First-principles data

We ran r²SCAN+rVV10 on Nd4ZnTe3 (space group Cmmm) and found that its width of the energy window where the principal components of Re ε differ in sign is 0.00 eV, its chroma is 8, its CIELAB lightness is 63, its a* value is 5, its b* is 5.9 and its minimum plasma energy over polarizations is 2.03 eV.

We ran r2SCAN on PdTe5 (space group No. 10) and found that its width of the energy window where the principal components of Re ε differ in sign is 0.22 eV, its chroma is 2, its CIELAB lightness is 90, its a* value is 1, its b* is 1 and its minimum plasma energy over polarizations is 2.24 eV.

When Nb4InC2As (space group No. 187) is calculated with r2SCAN, the width of the energy window where the principal components of Re ε differ in sign is 0.00 eV, the chroma is 3, the CIELAB lightness is 76.5, the a* value is -2, the b* is 1 and the minimum plasma energy over polarizations is 2.61 eV.

We ran r2SCAN on Zr3Zn3N (space group No. 227) and found that its width of the energy window where the principal components of Re ε differ in sign is 0.00 eV, its chroma is 13, its CIELAB lightness is 75, its a* value is -2, its b* is 13 and its minimum plasma energy over polarizations is 1.92 eV.

When Ti2ZnN (space group No. 63) is calculated with r²SCAN+rVV10, the width of the energy window where the principal components of Re ε differ in sign is 0.00 eV, the chroma is 3, the CIELAB lightness is 78, the a* value is -1, the b* is 3 and the minimum plasma energy over polarizations is 2.49 eV.

When Fe4Al3 (space group No. 139) is calculated with r2SCAN, the width of the energy window where the principal components of Re ε differ in sign is 0.00 eV, the chroma is 3, the CIELAB lightness is 77, the a* value is 3, the b* is -1 and the minimum plasma energy over polarizations is 2.11 eV.

We ran r2SCAN on Th3Si2 (space group No. 127) and found that its width of the energy window where the principal components of Re ε differ in sign is 0.00 eV, its chroma is 4, its CIELAB lightness is 83, its a* value is 0.00, its b* is 4 and its minimum plasma energy over polarizations is 2.73 eV.

When La5In2 (space group No. 72) is calculated with r²SCAN+rVV10, the width of the energy window where the principal components of Re ε differ in sign is 0.00 eV, the chroma is 1, the CIELAB lightness is 83, the a* value is -1, the b* is 1 and the minimum plasma energy over polarizations is 1.87 eV.

We ran r2SCAN on Y3Ni4Ga4 (space group No. 71) and found that its width of the energy window where the principal components of Re ε differ in sign is 0.00 eV, its chroma is 7, its CIELAB lightness is 79, its a* value is 0.00, its b* is 7 and its minimum plasma energy over polarizations is 2.78 eV.

When La4TaN5 (space group I4/m) is calculated with r2SCAN, the width of the energy window where the principal components of Re ε differ in sign is 0.00 eV, the chroma is 11, the CIELAB lightness is 54, the a* value is -2, the b* is -11 and the minimum plasma energy over polarizations is 3.13 eV.

We ran r2SCAN on Y3Al (space group P63/mmc) and found that its width of the energy window where the principal components of Re ε differ in sign is 0.00 eV, its chroma is 3, its CIELAB lightness is 76.2, its a* value is 0.00, its b* is 3 and its minimum plasma energy over polarizations is 2.41 eV.

When Na2Sr2Cd15 (space group No. 166) is calculated with r2SCAN, the width of the energy window where the principal components of Re ε differ in sign is 0.00 eV, the chroma is 1, the CIELAB lightness is 89.9, the a* value is -1, the b* is 1 and the minimum plasma energy over polarizations is 4.53 eV.